Q: What does HISS give for boron substituting for a threefold-coordinated silicon atom bonded to three nitrogen atoms close to the interface of SiO<sub>2</sub> on Si<sub>3</sub>N<sub>4</sub> (d<sub>int</sub> = 2.0 Å (in a-Si<sub>3</sub>N<sub>4</sub>, from interface #1)) (remark: one site in one model; shallow levels aren't counted)?
A: The stable charge across the gap of amorphous Si3N4 is 0.00 e.

Q: What does r²SCAN+rVV10//rev-vdW-DF2 give for the reaction Ir(chd)* → Ir(cyclo[CH2CHCHCHCHCH])* + H* on Ir(111) (chd: 1,3-cyclohexadiene) (remark: the same calculation in rev-vdW-DF2 missed its lab check)?
A: The activation barrier from the adsorbed reactant is 0.59 eV.

Q: What does scalar-relativistic ωB97M-V give for the zinc–technetium neutral-atom pair in isolation (lowest-energy electronic solution found, head-on encounter, energy as E<sub>CM</sub>) (remark: not checked against measurements)?
A: The distance of closest approach (at 1 eV) is 2.095 Å, the distance of closest approach (at 3 eV) is 1.866 Å, the distance of closest approach (at 10 eV) is 1.604 Å, the distance of closest approach (at 30 eV) is 1.345 Å, the distance of closest approach (at 100 eV) is 1.065 Å and the distance of closest approach (at 300 eV) is 0.827 Å.

Q: What does r2SCAN meta-GGA give for diffusion of the interstitial C along the Σ3 (111)[1-10] symmetric tilt grain boundary in CsCl-type RhAl (remark: not checked against measurements)?
A: The segregation energy from the same defect in bulk RhAl (negative if bound) is -2.16 eV.